IrCuAl in #156 by DFT-PBE -> volume 13.9 Å³ per atom
In2NiF4 in #139 by r2SCAN+rVV10 (remark: not the ground state) -> largest spin moment on one atom 1.718 μB